[r2SCAN] FeRuP (P4/nmm): largest spin moment within a sphere = 2.64 μB
[r2SCAN] Sc3RhB7 (Cmcm): absorption of a small sphere in water (400 to 700 nm) = 13 μm²/μm³, absorption of a small sphere in water (700 to 1350 nm) = 6.7 μm²/μm³
[r2SCAN+rVV10] C14H18N2O5Zn (C2/c): mean Bader charge (N) = -1.06 e, mean Bader charge (H) = 0.11 e, mean Bader charge (Zn) = 1.36 e, mean Bader charge (C) = 0.36 e, mean Bader charge (O) = -1.27 e
[r2SCAN] Nb2VCo9 (P4/mmm): permittivity at 633 nm (ε1) = 4.8, permittivity at 633 nm (ε2) = 52